{"formula": "Zn2SnO4 (P4122) doped with 1.5×10^21 cm^-3 Ta on Zn sites (6.25% substitution)", "case": "r2SCAN cell dimensions of the dopant-free crystal, periodic neutral dopants on 6-coordinate sites with O ligands, local point group 1, spin-orbit effects excluded", "xc": "DFT-r2SCAN", "remark": "not checked against measurements; its carriers are neither clearly free nor bound", "computed E − E_VBM of the second-lowest minority-spin impurity band in the gap, band average [eV]": 1.79, "computed onset of the second-lowest minority-spin impurity band within the bandgap above E_VBM [eV]": 1.39, "computed upper edge of the second-lowest minority-channel impurity band within the gap, above the valence-band edge [eV]": 1.89, "fractional occupancy of the second-lowest impurity band in the band gap, minority spin [%]": 100, "Ta share of the second-lowest minority-spin impurity band in the gap [%]": 6, "neighbor-atom character around Ta of the second-lowest in-gap impurity band in the minority-spin channel [%]": 30}